Relaxed structures from a DFT study of the reaction AlH(CH3)2* → Al(CH3)2* + H* on Al-terminated Al3Ta(110) precovered with 8.6 CH3 per nm²

They can include metastable forms and reference structures, such as a clean host or a free molecule. Learned potentials proposed many of the starting structures, and made any amorphous part.

A slab (Al66C12H36Ta18), relaxed in rev-vdW-DF2 with the first 48 atoms held:
132
Lattice="10.8783 0 0 -2.7196 12.8247 0 0 0 25" pbc="T T F"
Al 1.36 2.138 6
Al 4.079 2.138 6
Al 6.799 2.138 6
Al 9.518 2.138 6
Al -1.36 6.412 6
Al 1.36 6.412 6
Al 4.079 6.412 6
Al 6.799 6.412 6
Al -1.36 10.687 6
Al 1.36 10.687 6
Al 4.079 10.687 6
Al 6.799 10.687 6
Al 0 0 7.36
Ta 2.72 0 7.36
Al 5.439 0 7.36
Ta 8.159 0 7.36
Ta 0 4.275 7.36
Al 2.72 4.275 7.36
Ta 5.439 4.275 7.36
Al 8.159 4.275 7.36
Al 0 8.55 7.36
Ta 2.72 8.55 7.36
Al 5.439 8.55 7.36
Ta 8.159 8.55 7.36
Al 1.36 2.138 8.72
Al 4.079 2.138 8.72
Al 6.799 2.138 8.72
Al 9.518 2.138 8.72
Al -1.36 6.412 8.72
Al 1.36 6.412 8.72
Al 4.079 6.412 8.72
Al 6.799 6.412 8.72
Al -1.36 10.687 8.72
Al 1.36 10.687 8.72
Al 4.079 10.687 8.72
Al 6.799 10.687 8.72
Ta 0 0 10.079
Al 2.72 0 10.079
Ta 5.439 0 10.079
Al 8.159 0 10.079
Al 0 4.275 10.079
Ta 2.72 4.275 10.079
Al 5.439 4.275 10.079
Ta 8.159 4.275 10.079
Ta 0 8.55 10.079
Al 2.72 8.55 10.079
Ta 5.439 8.55 10.079
Al 8.159 8.55 10.079
Al 4.104 2.144 11.428
Al 9.523 2.141 11.447
Al 1.383 2.155 11.441
Al 1.344 6.425 11.356
Al 4.076 6.399 11.441
Al 9.501 6.429 11.374
Al 4.097 10.669 11.444
Al 6.824 10.678 11.428
Al 6.797 2.113 11.474
Al 6.797 6.388 11.464
Al -1.361 10.712 11.47
Al 1.361 10.69 11.451
Ta -0.011 4.327 12.689
Ta 2.697 8.524 12.66
Ta 5.419 4.273 12.821
Ta 8.152 8.532 12.84
Ta 2.803 0.025 12.87
Al 8.135 4.249 12.924
Al 2.686 4.37 12.861
Al 5.404 8.45 12.859
Al -0.026 8.601 12.935
Ta 5.532 12.793 12.857
Al 0.094 0.132 12.962
Al 2.81 12.682 12.968
Al 4.076 2.056 14.013
Al -1.329 6.395 13.976
Al 1.319 6.467 13.953
Al 6.805 10.748 14.015
Al 1.31 2.318 14.234
Al 9.539 2.332 14.186
Al 1.378 10.46 14.203
Al 4.025 10.509 14.249
Al 6.862 1.964 14.275
Al 6.82 6.241 14.28
Al 4.003 6.566 14.263
Al -1.294 10.831 14.274
H 5.119 4.399 15.081
H 7.821 8.395 15.132
C 3.397 0.368 15.303
C 4.337 3.615 15.277
C 7.03 9.178 15.288
C 6.253 12.442 15.279
H 3.411 4.145 15.517
H 6.093 8.661 15.518
H 9.736 0.346 15.58
H 1.352 12.399 15.648
H 5.298 12.707 15.727
H 2.417 0.227 15.758
H 3.776 1.247 15.864
H 6.53 11.55 15.876
C 9.264 2.987 16.086
H 1.88 8.941 16.127
C 1.109 9.722 16.078
C 1.467 2.538 16.239
H 4.719 3.142 16.19
H 8.3 3.496 16.198
H 10.042 3.751 16.205
H 0.139 9.213 16.166
H 7.393 9.674 16.198
C 6.527 1.715 16.265
C 7.176 6.064 16.268
C 3.909 6.647 16.276
C 4.138 10.521 16.269
C -1.599 11.039 16.272
H 5.659 1.081 16.495
H 1.151 3.57 16.459
H 8.25 6.058 16.519
H -2.43 11.706 16.538
H 6.764 5.105 16.623
H 2.861 6.541 16.607
H 4.238 7.65 16.596
H 7.398 1.231 16.722
H 2.455 2.4 16.689
H 3.6 9.647 16.652
H 5.142 10.492 16.708
H 3.632 11.416 16.668
H -0.694 11.468 16.716
H 0.773 1.86 16.762
H 6.411 2.666 16.804
H 4.506 5.903 16.819
H -1.749 10.077 16.781
H 9.363 2.248 16.893
H 6.707 6.864 16.856
H 1.23 10.397 16.937
